Computed values

At the DFT (PBEsol) level, Fe2Si in P-3m1 (spins alternating (11-20) planes) shows a computed band gap of 0.00 eV.
At the vdW-DF2 level, LaAuSnS3 in Cmcm shows a computed band gap of 1.26 eV.